Computed values

formula, space group, case, functional, remark, result
BaCuSeF, "P4/nmm, #129", Pm dopant on a Cu site, DD-RSH-CAM, 4f levels left out, transition level above valence band (+2/+1) 2.13 eV; transition level below conduction band (+2/+1) 1.29 eV; transition level above valence band (-1/-2) 3.10 eV; transition level below conduction band (-1/-2) 0.32 eV
alpha-quartz SiO2, P3221, interstitial O next to interstitial O, r²SCAN, -, transition level above valence band (+1/0) 0.35 eV; transition level above valence band (0/-1) 3.39 eV; transition level above valence band (-1/-2) 4.33 eV